Calculated properties

| Compound | Space group | System | Theory | Remark | Result |
|---|---|---|---|---|---|
| Ti5Ru4Al | P4/mmm | (110) surface, 8.7 Å film | HSEsol | - | mean density of states in a window of roughly ±0.2 eV centred on EF 0.524 states/eV per atom |
| stishovite (SiO2) | P42/mnm | Se substituting for Si, 25% Se | DFT-HSE06 | - | lattice constant a 4.316 Å; lattice constant c 2.790 Å; avg. dopant–NN distance (6 neighbors) 1.964 Å; relative change in volume per atom 11.72 % |
| tetragonal PtFr2H2 | I4/mmm | (100) surface, 4.4 Å film | DFT-PBEsol | - | computed Eg 1.28 eV |
| TaNb6Mo2 | C2/m | (100) surface, 19.5 Å film | r²SCAN+SOC | - | electron work function 3.78 eV |
| hexagonal Zn3CuNb2 | P63/mmc | - | DFT-PBEsol | - | formation energy -0.13 eV atom⁻¹ |
| triclinic Al3Ga3PAs5 | P1 | neutral Ga-on-Al antisite (GaAl) (site 2 of 3), 24-atom cell, from the pure elements | MS2 | doubtful: it includes the strain energy of another functional's geometry | defect formation enthalpy ΔHf 0.50 eV |
| Au6Sn2Bi | C2/c | (001) surface, 3.5 Å film | DFT-HSE06 | - | electron work function 4.41 eV |
| rhombohedral Sc2SeS | R3m | (11-20) surface, 9.1 Å film | DFT-HSE06 | doubtful: it includes the strain energy of another functional's geometry | E_surf 1.13 J/m2 |
| trigonal Zn5MgSe4Te2 | P31m | (10-10) surface, 6.2 Å film | HISS | - | IP 6.79 eV |
| Ba2Sr2Cu | P4/mmm | - | DFT-PBEsol | - | mean density of states in a window of roughly ±0.4 eV centred on EF 1.111 states/eV per atom; GH 8.43 GPa; VRH-averaged elastic modulus E 21.44 GPa; elastic constant C11 26.08 GPa; elastic constant C12 12.17 GPa; elastic constant C13 9.08 GPa |
| tetragonal ZnAg2SiTe4 | I-4 | - | DD-r²SCANH | - | computed max. energy gap near EF 1.642 eV; computed HOMO-LUMO gap 1.642 eV |
| Sc3RhAl3Sn2 | P-62m | (10-10) surface, 6.0 Å film | HISS | doubtful: it includes the strain energy of another functional's geometry | E_surf 1.22 J/m2 |